DFT results

## K2PdS2 [Immm, orthorhombic], Sb_Pd defect, 1/7 substitution
AM05 results
theoretical HOMO-LUMO energy gap ΔE_HL: 0.279 eV

## CuIn4 [P4/nbm, tetragonal], (001) surface plane, 5.8 Å thick film
PBEsol results
DOS near E_F (about ±0.2 eV): 0.463 states/eV per atom

## ZrV3C4 [R-3m]
LDA results
DOS near E_F (about ±0.4 eV): 0.488 states/eV per atom

## Ba3Pd3Cu, thin film exposing the (001) face, slab thickness of about 15 Å, indexed in the ordered cell, Pd atoms nearest the surface replaced with Rh
r2SCAN results
vacuum work function: 2.52 eV

## PtCuGa4 [P4/mmm, tetragonal], (101) surface plane, 13.5 Å thick film
r2SCAN+SOC results
theoretical VBM–CBM gap: 0.00 eV

## CuGaSiO4 [I212121, orthorhombic], V_O^{0} defect (next to 1 Ga and 1 Si), cell size N_atoms = 28
r2SCAN results
average outward displacement of the defect's nearest neighbors: -0.140 Å
displacement d_max of the most displaced host atom: 0.912 Å

## Sn3GeS4Se4, S_Se^{0} defect (site 3 of 4) in a sheet, cell size N_atoms = 36
SCAN+rVV10 results
E_vac − E_VBM: 6.32 eV

## OsBiSe [P21/c, monoclinic]
r2SCAN results
cell volume per atom: 21.4 A^3/atom

## Ag2SnSe3 [Fdd2, orthorhombic]
LDA results
remark: doubtful: it includes the strain energy of another functional's geometry
formation energy: -0.11 eV atom⁻¹

## ScPdNiGa [F-43m], Hf substituting for Sc, 1 in 8
PBEsol results
substitution energy E_sub: 0.29 eV

## Mo2GaC [R3m], (11-20) surface, 6.0 Å film
HSE12 results
theoretical VBM–CBM gap: 0.00 eV
experiment: bulk Mo2GaC (MAX phase, P63/mmc): band gap = 0 eV (a metal, no gap)

## cubic indium germanate, Ca_In defect, 1/8 substitution
mBEEF results
total magnetic moment per cell: 1 Bohr magnetons
largest atomic spin magnetic moment: 0.072 Bohr magnetons